Calculated properties

compound; functional; remark; bond dissociation enthalpy at 298 K [kJ/mol]
gas-phase reaction NbF4(NMe2) → NbF4 + NMe2; r2SCAN-D4//PBE0-D3(BJ); not checked against measurements; 297.9